With DFT (r2SCAN), we obtain for V4CoNi3Cu4 [P2/m, monoclinic] (remark: the magnetic order is undecided) a maximum local magnetic moment of 0.63 μB, a saturation magnetization of 0.00 T, an absolute DOS spin polarization at EF of 0.00 % and an energy of the lowest non-ferromagnetic order relative to the ferromagnetic state of -4 meV per magnetic atom.

With DFT (r2SCAN), we obtain for Na4LiCu5O6F2 [P2_1/m, monoclinic] (remark: the magnetic order is undecided) a maximum local magnetic moment of 0.60 μB, a saturation magnetization of 0.11 T, an absolute DOS spin polarization at EF of 76 % and an energy of the lowest non-ferromagnetic order relative to the ferromagnetic state of -1 meV per magnetic atom.

With DFT (r2SCAN), we obtain for Ag3As2O7 [C2/c] a maximum local magnetic moment of 0.38 μB, a saturation magnetization of 0.00 T and an energy of the lowest non-ferromagnetic order relative to the ferromagnetic state of -18 meV per magnetic atom.

With DFT (r2SCAN), we obtain for Mg2Ni3O6 [C2/m] (remark: the magnetic order is undecided) a maximum local magnetic moment of 1.60 μB, a saturation magnetization of 0.00 T and an energy of the lowest non-ferromagnetic order relative to the ferromagnetic state of -1 meV per magnetic atom.

Calculations on Cs2MnReN4 [Cmc2_1, orthorhombic] with DFT (r2SCAN) yield a maximum local magnetic moment of 2.93 μB, a saturation magnetization of 0.00 T and an energy of the lowest non-ferromagnetic order relative to the ferromagnetic state of -24 meV per magnetic atom.

Calculations on Cu2ReBr6 [P-3, trigonal] with r²SCAN+rVV10 yield a maximum local magnetic moment of 1.84 μB, a saturation magnetization of 0.00 T and an energy of the lowest non-ferromagnetic order relative to the ferromagnetic state of -32 meV per magnetic atom.

Calculations on Li9Mo13O24 [C2/m, monoclinic] with r²SCAN+U yield a maximum local magnetic moment of 1.75 μB, a saturation magnetization of 0.07 T and an energy of the lowest non-ferromagnetic order relative to the ferromagnetic state of -193 meV per magnetic atom.

Calculations on YSc2O4 [Pnma, orthorhombic] with DFT (r2SCAN) yield a maximum local magnetic moment of 0.21 μB, a saturation magnetization of 0.00 T and an energy of the lowest non-ferromagnetic order relative to the ferromagnetic state of -25 meV per magnetic atom.